Calculated properties

The band of the O-H stretch of weakly hydrogen-bonded OH bonded to Si (the higher in wavenumber of 2 such; 3 modes per cell) at the reacting site before the step O-H* + HfCl4 → O-HfCl3* + HCl on α-cristobalite SiO2(101) with 4.9 single silanols per nm² (1.6 nm² cell) was studied in r2SCAN+rVV10 (remark: such values missed their lab check in r2SCAN+rVV10), where its intensity-weighted mean harmonic frequency equals 3772 cm-1 and its harmonic wavenumber ν̃ of the deuterated analogue (D instead of H) equals 2747 cm-1.